DFT results

Task: estimate the DFT-PBEsol result for cubic RuSi (ruthenium monosilicide) [Pm-3m, cubic] (under uniaxial strain perpendicular to (100), in-plane lattice parameters fixed) (remark: past the first instability in r2SCAN).
Answer: true stress at 30% elongation 46.7 GPa, true stress at 33% elongation 47.6 GPa, true stress at 36% elongation 48.3 GPa, true stress at 39% elongation 48.8 GPa, true stress at 42% elongation 48.8 GPa and true stress at 45% elongation 48.6 GPa

Task: estimate the DFT-PBEsol result for Ge3N4 [P63/m] (β-Si3N4-type structure, in tension along [10-10], other stresses relaxed).
Answer: true stress at 15% elongation 32.3 GPa, true stress at 17.5% elongation 35.9 GPa and true stress at 18.8% elongation 35.1 GPa

Q: What does DFT-r2SCAN give for ordered Zn-for-Mo substitution (1 per 16 Mo sites) in Mo (molybdenum) [Im-3m, cubic] (Mo15Zn cell in Pm-3m, no net charge, uniaxial-stress tension in [100], other stress components zero)?
A: The true stress at 1% elongation is 3.36 GPa, the true stress at 2.5% elongation is 8.03 GPa, the true stress at 5% elongation is 14.7 GPa, the true stress at 7.5% elongation is 20.0 GPa, the true stress at 10% elongation is 23.9 GPa and the true stress at 12.5% elongation is 25.4 GPa.

Task: estimate the RPBE result for cubic AlN (aluminum nitride) [F-43m, cubic] (under uniaxial tension along [100], all other stress components relaxed) (remark: past the first instability in r2SCAN).
Answer: true stress at 22.5% elongation 56.3 GPa, true stress at 25% elongation 62.0 GPa, true stress at 27.5% elongation 67.2 GPa, true stress at 30% elongation 71.7 GPa, true stress at 32.5% elongation 75.4 GPa and true stress at 35% elongation 78.3 GPa

Task: estimate the DFT-PBEsol result for orthorhombic TiSi2 (titanium disilicide) [Fddd, orthorhombic] (C54-type, b < a < c setting, uniaxial deformation normal to the (010) plane, zero transverse strain).
Answer: true stress at 1.2% elongation 3.87 GPa, true stress at 3% elongation 9.06 GPa, true stress at 6% elongation 16.2 GPa, true stress at 9% elongation 21.7 GPa, true stress at 12% elongation 25.8 GPa and true stress at 15% elongation 28.7 GPa

Q: What does DFT-r2SCAN give for tetragonal Pt2Si (diplatinum silicide) [I4/mmm, tetragonal] (under uniaxial tension along [100], all other stress components relaxed)?
A: The true stress at 1% elongation is 1.55 GPa, the true stress at 2.5% elongation is 3.94 GPa, the true stress at 5% elongation is 7.65 GPa, the true stress at 7.5% elongation is 11.5 GPa, the true stress at 8.8% elongation is 13.2 GPa and the true stress at 9.4% elongation is 13.9 GPa.

Q: What does DFT-PBEsol give for ordered S-for-P substitution (1 per 8 P sites) in InP (indium phosphide) [F-43m, cubic] (charge-neutral In8P7S cell with F-43m symmetry, under [111] uniaxial tensile stress, remaining stresses zero)?
A: The true stress at 13.8% elongation is 9.58 GPa, the true stress at 15% elongation is 9.39 GPa and the true stress at 17.5% elongation is 8.95 GPa.

Task: estimate the RPBE result for ordered N-for-Si substitution (1 per 16 Si sites) in Si (silicon) [Fd-3m, cubic] (charge-neutral Si15N cell with R3m symmetry, under [111] uniaxial tensile stress, remaining stresses zero) (remark: the cell distorts with no load, and only one orientation of that was followed).
Answer: true stress at 1% elongation 1.31 GPa, true stress at 2.5% elongation 3.26 GPa, true stress at 5% elongation 6.37 GPa, true stress at 7.5% elongation 9.17 GPa, true stress at 10% elongation 11.5 GPa and true stress at 12.5% elongation 13.4 GPa